First-principles data

crystal & system & functional & remark & electron-impact ionization rate coefficient (Maxwellian electrons, kT = 2 eV) [m³/s] & electron-impact ionization rate coefficient (Maxwellian electrons, kT = 3 eV) [m³/s] & electron-impact ionization rate coefficient (Maxwellian electrons, kT = 5 eV) [m³/s] & electron-impact ionization rate coefficient (Maxwellian electrons, kT = 10 eV) [m³/s] \\
\hline
gaseous Ru(allyl)(CO)2 & name: (allyl)dicarbonylruthenium & binary-encounter-Bethe (BEB) theory on Hartree-Fock orbitals with an ωB97M-V threshold & not checked against measurements; Hartree-Fock's electronic state may differ from DFT's & 5.9e-16 & 4e-15 & 2.3e-14 & 1.2e-13 \\
gaseous tBuOH & name: tert-butanol & binary-encounter-Bethe (BEB) theory on Hartree-Fock orbitals with an ωB97M-V threshold & not checked against measurements & 1.4e-16 & 1.5e-15 & 1.2e-14 & 7.2e-14 \\
gaseous Ta(OEt)3 & name: triethoxotantalum & binary-encounter-Bethe (BEB) theory on Hartree-Fock orbitals with an ωB97M-V threshold & not checked against measurements; Hartree-Fock's electronic state may differ from DFT's & 2.7e-15 & 1.1e-14 & 4.5e-14 & 1.9e-13 \\
gaseous CHCl2Br & name: bromodichloromethane & binary-encounter-Bethe (BEB) theory on Hartree-Fock orbitals with an ωB97M-V threshold & not checked against measurements & 2.2e-16 & 2.1e-15 & 1.5e-14 & 8.2e-14 \\
gaseous AlH3(OH2) & name: aquatrihydridoaluminium & binary-encounter-Bethe (BEB) theory on Hartree-Fock orbitals with an ωB97M-V threshold & not checked against measurements & 2.5e-16 & 2e-15 & 1.2e-14 & 5.6e-14 \\
gaseous Ni(O2CH)2 & name: bis(formato)nickel & binary-encounter-Bethe (BEB) theory on Hartree-Fock orbitals with an ωB97M-V threshold & not checked against measurements; Hartree-Fock's electronic state may differ from DFT's; a ground state's spin is unsure & 1e-16 & 1.1e-15 & 8.6e-15 & 5.5e-14 \\
gaseous SnCl2I2 & name: dichlorodiiodotin & binary-encounter-Bethe (BEB) theory on Hartree-Fock orbitals with an ωB97M-V threshold & not checked against measurements & 5.4e-16 & 4.7e-15 & 3e-14 & 1.5e-13 \\
gaseous AlMe3(NH3) & name: amminetrimethylaluminium & binary-encounter-Bethe (BEB) theory on Hartree-Fock orbitals with an ωB97M-V threshold & not checked against measurements & 6e-16 & 4.2e-15 & 2.5e-14 & 1.2e-13 \\